Calculated properties

When eringaite (Ca3Sc2Si3O12) is calculated with r2SCAN, the energy of formation is -3.47 eV per atom.
We ran r2SCAN on Y3Mg2Sn3 in P63/mcm and found that its energy of formation is -0.61 eV per atom.